Calculations on a Bi_Te center in Cu₃NbS₂Te₂ in Cmm2, no. 35 (1 in 8) with HSE06 hybrid DFT yield a calculated largest eigenvalue gap in the neighborhood of the Fermi level of 1.276 eV and a calculated energy gap between occupied and unoccupied states of 0.000 eV.
Calculations on a Co_Ag center (site 1 of 3) in Y₃Ag₄InS₈ in C2/m, no. 12 (1 in 8) with r2SCAN0 (remark: doubtful) yield a calculated largest eigenvalue gap in the neighborhood of the Fermi level of 2.127 eV and a net spin magnetisation per cell of 2 μ_B.